DFT results

## AlN(10-10) with one OH on each surface Al atom and one H on each surface N atom, Hf atom (in Cl3Hf; bonded to 3 Cl, and to 2 O of the surface) of the adsorbed product of the step O-H* + HfCl4 → O-HfCl3* + HCl, coverage 1.08 × 10¹⁴ cm⁻²
r²SCAN+rVV10 results
remark: the surface is metastable, as it has a lower form; the product may have lower forms
shortest Hf-Cl bond distance: 2.36 Å
longest Hf-Cl bond distance: 2.40 Å
shortest Hf–O_surf bond distance: 1.89 Å
longest Hf–O bond length to the surface: 2.26 Å
vertical distance above the highest heavy atom of the adsorbate-free surface: 1.5 Å

## amorphous SiO2 with 4.1 OH per nm², Hf atom (bonded to 4 Cl, and to 2 O of the surface) of intact adsorbed HfCl4, coverage 0.69 per nm²
r²SCAN+rVV10 results
remark: one small patch, and a learned potential made the glass; the surface is metastable, as it has a lower form
shortest Hf-Cl bond distance: 2.31 Å
longest Hf-Cl bond distance: 2.44 Å
shortest Hf–O_surf bond distance: 2.32 Å
longest Hf–O bond length to the surface: 2.34 Å
vertical distance above the highest heavy atom of the adsorbate-free surface: 0.7 Å

## Si(100)-(2×1), with one H on each dimer atom, Hf atom (bonded to 4 Cl and H) of intact adsorbed HfCl4, coverage 0.85 per nm²
r²SCAN+rVV10 results
shortest Hf-Cl bond distance: 2.30 Å
longest Hf-Cl bond distance: 2.32 Å
Hf–H bond length: 2.32 Å
vertical distance above the highest heavy atom of the adsorbate-free surface: 3.2 Å

## clean Al(111) surface, Hf atom (bonded to 4 Cl, and to 3 Al of the surface) of intact adsorbed HfCl4, coverage 0.91 × 10¹⁴ cm⁻²
r²SCAN+rVV10 results
shortest Hf-Cl bond distance: 2.35 Å
longest Hf-Cl bond distance: 2.55 Å
shortest Hf–Al_surf bond distance: 2.91 Å
longest Hf–Al bond length to the surface: 3.23 Å
vertical distance above the highest heavy atom of the adsorbate-free surface: 2.5 Å

## pristine (-111) facet of m-ZrO<sub>2</sub>, Hf atom (in Cl2Hf; bonded to 2 Cl, and to 3 O of the surface) of the adsorbed product of the step HfCl3* → HfCl2* + Cl* (earlier: HfCl4 dissociates at its bond to Cl), coverage 0.75 × 10¹⁴ cm⁻²
r²SCAN+rVV10 results
remark: the product may have lower forms
shortest Hf-Cl bond distance: 2.33 Å
longest Hf-Cl bond distance: 2.53 Å
shortest Hf–O_surf bond distance: 1.99 Å
longest Hf–O bond length to the surface: 2.07 Å
vertical distance above the highest heavy atom of the adsorbate-free surface: 1.0 Å

## bare amorphous Al2O3, Hf atom (in Cl3Hf; bonded to 3 Cl, and to 2 O of the surface) of reacted HfCl4 (split into Cl3Hf (on Al and O) and Cl (on Al)), coverage 0.90 per nm²
r²SCAN+rVV10 results
remark: one small patch, and a learned potential made the glass; other products may be lower
shortest Hf-Cl bond distance: 2.30 Å
longest Hf-Cl bond distance: 2.51 Å
shortest Hf–O_surf bond distance: 1.98 Å
longest Hf–O bond length to the surface: 2.12 Å
vertical distance above the highest heavy atom of the adsorbate-free surface: 1.4 Å

## (2×2) phase of fcc-site O on Ir(111) at 1/4 ML coverage, Hf atom (bonded to 4 Cl, and to O of the surface) of intact adsorbed HfCl4, coverage 0.98 × 10¹⁴ cm⁻²
r²SCAN+rVV10 results
shortest Hf-Cl bond distance: 2.31 Å
longest Hf-Cl bond distance: 2.54 Å
Hf–O(surf) bond length: 2.12 Å
vertical distance above the highest heavy atom of the adsorbate-free surface: 1.6 Å

## clean Ru(0001) surface, Hf atom (in Cl3Hf; bonded to 3 Cl, and to 3 Ru of the surface) of the adsorbed product of the step HfCl4 → HfCl3* + Cl*, coverage 0.99 × 10¹⁴ cm⁻²
r²SCAN+rVV10 results
remark: the product may have lower forms
shortest Hf-Cl bond distance: 2.33 Å
longest Hf-Cl bond distance: 2.41 Å
shortest Hf–Ru_surf bond distance: 2.53 Å
longest Hf–Ru bond length to the surface: 3.01 Å
vertical distance above the highest heavy atom of the adsorbate-free surface: 2.3 Å

## clean (010)-oriented NiSi surface (Pnma convention, b shorter than a and c), Hf atom (bonded to 4 Cl, and to 2 Ni and Si of the surface) of intact adsorbed HfCl4, coverage 0.89 × 10¹⁴ cm⁻²
r²SCAN+rVV10 results
remark: the thin slab distorts; the surface is metastable, as it has a lower form
shortest Hf-Cl bond distance: 2.33 Å
longest Hf-Cl bond distance: 2.61 Å
shortest Hf–Ni_surf bond distance: 2.43 Å
longest Hf–Ni bond length to the surface: 3.07 Å
Hf–Si(surf) bond length: 3.08 Å
vertical distance above the highest heavy atom of the adsorbate-free surface: 2.2 Å